DFT results

Compound, Case, Theory, Remark, Lattice strain Δa/a0 normalised by the number of dopant atoms per unit volume [Å³], Calculated lattice-strain component of ΔEg upon doping [eV]
3C-SiC (F-43m) with Mg on 1.56% of the C sites (7.6×10²⁰ cm⁻³), "periodic array of neutral dopants, at the undoped r2SCAN lattice, site symmetry 3m", r2SCAN, "not checked against measurements; another form is close in energy, and other methods may prefer it", 3.83, 0.006